Computed values

[r2SCAN+D4] BiTeI [No. 12]: computed band gap = 1.24 eV [measured: BiTeI (P3m1): band gap 0.38 eV]
[r2SCAN+D3(BJ)] InPS2Se2 [No. 5]: enthalpy of formation = -0.46 eV atom⁻¹
[r2SCANh] CaSn2O5 [C2/c]: computed minimum direct band gap = 3.117 eV
[HSE06] Pd3Na2Se4 [No. 69]: computed band gap = 0.97 eV
[r2SCAN] GaZn2CaSi [No. 107]: lowest ω_opt(Γ) (< 0 if imaginary) = 86.14 cm^-1
[PET-MAD-S 1.6 (machine-learned potential)] RaLi4Sb2 [No. 166]: enthalpy of formation = -0.86 eV atom⁻¹
[LDA] Tl3TeCl [No. 12]: mean atomic volume = 32.1 Å3/atom
[PBEsol] Ga2In2SbAs3 [No. 160]: bulk modulus = 57 GPa
[r2SCAN] ScZnAsSe [No. 160]: mean atomic volume = 25.7 Å3/atom
[PET-MAD-S 1.6 (machine-learned potential)] NbZrSiC [No. 187]: lowest ω_opt(Γ) (< 0 if imaginary) = 100.3 cm^-1
[MACE-MPA-0 (machine-learned potential)] PdAuCa2 [No. 123]: enthalpy of formation = -0.74 eV atom⁻¹
[M06-SX] Mg2Zn3Se4Te [R3m]: computed minimum direct band gap = 1.655 eV
[PET-MAD-S 1.6 (machine-learned potential)] GaY2Sc3N6 [No. 156]: GH = 60.23 GPa, Hill-averaged Young's modulus = 158.0 GPa, elastic tensor component C11 = 184.5 GPa, elastic tensor component C12 = 136.8 GPa, elastic tensor component C13 = 80.74 GPa, elastic tensor component C33 = 297.7 GPa
[LDA] ZnNa3F6 [No. 146] (remark: doubtful: it includes the strain energy of another functional's geometry): enthalpy of formation = -2.49 eV atom⁻¹
[WC] hexagonal InFeO3 [P63/mmc] (remark: not the ground state): computed band gap = 0.00 eV
[r2SCAN+rVV10] SnGeSeTe [No. 26]: enthalpy of formation = -0.20 eV atom⁻¹
[optB88-vdW] NbTaAsN [No. 7]: density of states within about 0.2 eV of the Fermi energy = 0.225 states/eV per atom
[LDA] MoSi2-type Ni2Ta: density of states within about 0.4 eV of the Fermi energy = 0.497 states/eV per atom
[HSE06] Ti3Pd5 [P4/mmm], +0.8% biaxial strain in the (110) plane (remark: doubtful: the k-mesh, or the interpolation on it, may be too coarse): density of states within about 0.2 eV of the Fermi energy = 0.417 states/eV per atom
[TPSS] Ag2LaGeSi [No. 107], +2.4% biaxial strain in the (001) plane, other dimensions held: computed band gap = 0.00 eV
[r2SCAN] BeGeN2 [No. 122] (remark: without LO-TO splitting): ω_max(Γ) = 782 cm^-1
[PBEsol] PtCu2Ni [No. 123]: enthalpy of formation = -0.06 eV atom⁻¹
[PET-MAD-S 1.6 (machine-learned potential)] Cu4Zn2Sn2Se7S [P1], at 4.5 GPa (remark: without LO-TO splitting): ω_max(Γ) = 323 cm^-1
[DD-r2SCANH] hexagonal Ga2S3 [No. 169]: computed minimum direct band gap = 3.507 eV [measured: Ga2S3 (Cc): band gap 3.2 eV]